HSE06 run on Ni adatom defect in free-standing monolayer MoTe2 (2H phase) (remark: the same atoms are lower as another defect; such sites, shapes and spins missed their lab check) finished: height of the Ni atom above the outermost atomic plane (q = 0) = 0.97 angstrom, Bader partial charge on the Ni atom, cell charge 0 = -0.09 e
HSE06 run on an adatom of Ni on free-standing monolayer 1T-SnS2 (remark: such sites, shapes and spins missed their lab check) finished: height of the Ni atom above the outermost atomic plane (q = +1) = 0.27 angstrom, Bader partial charge on the Ni atom, cell charge +1 = 0.52 e, total spin magnetisation (q = 0) = 0.0 Bohr magnetons, d_min(Ni–S) in charge state 0 = 2.18 angstrom, height of the Ni atom above the outermost atomic plane (q = 0) = 0.18 angstrom, Bader partial charge on the Ni atom, cell charge 0 = 0.26 e